Calculated properties

| Crystal | Symmetry | System | Theory | Result | lab value |
|---|---|---|---|---|---|
| cubic Laves phase YFe2 | - | Zr_{Y} defect, substituted fraction x = 1/8 | PBE | cell length a 7.233 angstrom; average nearest-neighbor distance at the 16-coordinate dopant site 3.002 angstrom; atomic volume change ΔΩ/Ω0 -1.193 % | - |
| monoclinic B3Al2P5 | Cm | - | PBE | cell length a 5.990 angstrom; cell parameter along the b axis 3.459 angstrom; unit cell dimension c 14.78 angstrom | - |
| corundum-type indium sesquioxide | R-3c | - | r2SCAN | cell length a 5.508 angstrom; unit cell dimension c 14.56 angstrom; calculated density 7.231 g cm⁻³; average nearest-neighbor distance ⟨dNN⟩ 2.130 angstrom; shortest nearest-neighbor distance 2.130 angstrom | a = 5.49, c = 14.52 Å (corundum type), density = 7.31 g/cm³ (rhombohedral, calculated from the unit cell) |
| orthorhombic LaAu | Cmcm | K_{La} defect, substituted fraction x = 1/12 | r2SCAN | cell length a 4.033 angstrom; cell parameter along the b axis 11.44 angstrom; unit cell dimension c 4.828 angstrom; average nearest-neighbor distance at the 7-coordinate dopant site 3.336 angstrom; atomic volume change ΔΩ/Ω0 0.716 % | - |